Calculated properties

1. monoclinic ruthenium iron telluride RuFeTe4 (space group P2/m), under uniaxial strain of +2% in the [010] direction, other dimensions fixed: HSE06 hybrid DFT calculated minimum direct band gap 1.601 eV
2. Mg3ZnO4 (space group P-43m), -1.5% biaxial strain in the (001) plane: HSE06@PBE calculated minimum direct band gap 4.320 eV
3. Ti3SnS8, sheet: HSEsol calculated minimum direct band gap 0.459 eV
4. ScCN (space group C2/m): HSEsol calculated minimum direct band gap 2.284 eV